[r²SCAN] Au4Cu3In in C2/m, neutral Cu-on-In antisite, 32-atom cell: mean outward shift of the defect site's first shell of neighbours = -0.075 Å, largest shift of a host atom = 0.105 Å
[r²SCAN] In5GaP4As2 in P3m1, neutral arsenic antisite on the phosphorus site (site 2 of 4), 36-atom cell: mean outward shift of the defect site's first shell of neighbours = 0.060 Å, largest shift of a host atom = 0.062 Å
[r²SCAN] Ti3Pt3Ge2Si in Imm2, neutral germanium antisite on the titanium site (site 1 of 2), 36-atom cell: mean outward shift of the defect site's first shell of neighbours = -0.034 Å, largest shift of a host atom = 0.071 Å
[r²SCAN] MgPtPdAg in Pmmm, neutral platinum antisite on the silver site, 32-atom cell: mean outward shift of the defect site's first shell of neighbours = -0.022 Å, largest shift of a host atom = 0.050 Å
[r²SCAN] Sn3Ge5Se2Te6 in Cm, neutral selenium antisite on the tin site (site 1 of 3), 48-atom cell: mean outward shift of the defect site's first shell of neighbours = 0.069 Å, largest shift of a host atom = 0.246 Å
[r²SCAN] Cu3AsTe4 in I-42m, neutral arsenic antisite on the tellurium site, 32-atom cell: mean outward shift of the defect site's first shell of neighbours = -0.187 Å, largest shift of a host atom = 0.215 Å
[r²SCAN] Sc3TiN4 in Cmmm, neutral Ti-on-Sc antisite (site 1 of 2), 32-atom cell: mean outward shift of the defect site's first shell of neighbours = -0.054 Å, largest shift of a host atom = 0.057 Å
[r²SCAN] ordered In0.5Al0.5Sb in P-4m2, neutral missing indium atom, 32-atom cell: mean outward shift of the defect site's first shell of neighbours = -0.384 Å, largest shift of a host atom = 0.395 Å
[r²SCAN] Sc4RhPd2In in R-3m, neutral indium antisite on the palladium site, 32-atom cell: mean outward shift of the defect site's first shell of neighbours = 0.038 Å, largest shift of a host atom = 0.113 Å
[r²SCAN] Cd3Hg2SeTe4 in R3m, neutral missing cadmium atom (next to 1 Se and 3 Te), 40-atom cell: mean outward shift of the defect site's first shell of neighbours = -0.234 Å, largest shift of a host atom = 0.242 Å
[r²SCAN] Ta5VC3 in P3m1, neutral vanadium antisite on the tantalum site (site 3 of 5), 36-atom cell: mean outward shift of the defect site's first shell of neighbours = -0.038 Å, largest shift of a host atom = 0.040 Å
[r²SCAN] Y4AsSe3 in Cmmm, neutral missing selenium atom (site 2 of 2), 32-atom cell: mean outward shift of the defect site's first shell of neighbours = -0.035 Å, largest shift of a host atom = 0.051 Å